{"compound": "NaAgIn2Se3Te", "space_group": "P1", "method": "r²SCAN", "me* [m_e]": 0.14}
{"compound": "SrSbNO2", "space_group": "Ima2", "method": "mBEEF", "me* [m_e]": 1.10}
{"compound": "CsKS", "space_group": "R-3m", "method": "LDA", "me* [m_e]": 0.56}
{"compound": "KScS2", "space_group": "P-3m1", "method": "r²SCAN", "me* [m_e]": 0.86}
{"compound": "ScGaWO6", "space_group": "P-31c", "method": "r2SCAN+D3(BJ)-ATM", "me* [m_e]": 1.22}
{"compound": "Na2YScTe4", "space_group": "P2/m", "method": "TASK", "remark": "doubtful", "me* [m_e]": 0.68}
{"compound": "RbInGeBr6", "space_group": "P312", "method": "LAK", "remark": "doubtful: it relaxed to a cell whose proportions differ from the given one's by over 8%", "me* [m_e]": 0.69}
{"compound": "K2Li2PtO4", "space_group": "C2/m", "method": "mBJ", "me* [m_e]": 4.85}
{"compound": "Tl3VSe3S", "space_group": "R3m", "method": "HSE06", "remark": "doubtful", "me* [m_e]": 1.44}
{"compound": "Sc5AlN6", "space_group": "Cmmm", "method": "r²SCAN", "me* [m_e]": 0.26}
{"compound": "LiCuGa2O4", "space_group": "P-6m2", "method": "r²SCAN", "me* [m_e]": 0.39}
{"compound": "K3AlGa2O6", "space_group": "C2/m", "method": "PBEsol", "me* [m_e]": 0.35}
{"compound": "IrPO4", "space_group": "I41md", "method": "rMS-RPBEl", "me* [m_e]": 0.52}
{"compound": "Zn2OSe", "space_group": "I-42d", "method": "v2-sregTM", "me* [m_e]": 0.11}
{"compound": "ordered In0.5Ga0.5BiO4", "space_group": "P-1", "method": "HSE06", "me* [m_e]": 0.22}
{"compound": "Sr2In2O5", "space_group": "I-42m", "method": "LDA", "me* [m_e]": 0.29}
{"compound": "Zn3Se2Te", "space_group": "Imm2", "method": "AM05", "me* [m_e]": 0.09}
{"compound": "MgPb2Zn2Se5", "space_group": "I-4m2", "method": "vdW-DF3-opt2", "me* [m_e]": 1.39}
{"compound": "Mg2Pb3S3Se2", "space_group": "R-3m", "method": "HSE06", "me* [m_e]": 0.29}
{"compound": "Mg2Zn4S5Se", "space_group": "P3m1", "method": "TASK", "me* [m_e]": 0.25}
{"compound": "KRbTlI3", "space_group": "C2/c", "method": "PBEsol", "remark": "doubtful", "me* [m_e]": 0.41}
{"compound": "ordered Cd0.2Zn0.8Se0.6Te0.4", "space_group": "Imm2", "method": "LDA", "me* [m_e]": 0.07}
{"compound": "ordered In0.5Al0.5P0.5Sb0.5", "space_group": "Pmc21", "method": "HSE06", "me* [m_e]": 0.14}
{"compound": "Ba2MgS2I2", "space_group": "I4/mmm", "method": "r²SCAN", "me* [m_e]": 0.50}